Crystal	Symmetry	experimental value	Method	Remark	E_form [eV/atom]
W3Mo5	P4mm	-	HSE06	doubtful: it includes the strain energy of another functional's geometry	0.00
Sn₄ZrS₅Se₅	P3m1	-	MS-PBEl	doubtful: it includes the strain energy of another functional's geometry	-0.54
MgPd2Ag3	P6/mmm	-	PET-OMat-S (machine-learned potential)	-	-0.10
SrRh4P3	P4/mmm	-	PBEsol	-	-0.94
Hg₂Ga₂O₅	R3m	-	MACE-MPA-0+D3(BJ) (machine-learned potential)	-	-1.20
LaAuSTe	R3̄m	-	vdW-DF-C09	-	-1.21
alpha-Mg₂C₃	-	formation enthalpy = 79.5 kJ/mol (298 K)	r2SCAN	-	-0.01
beta-PbO	-	formation enthalpy = -217.3 kJ/mol (massicot (yellow), 298.15 K)	LDA	doubtful: it includes the strain energy of another functional's geometry	-1.27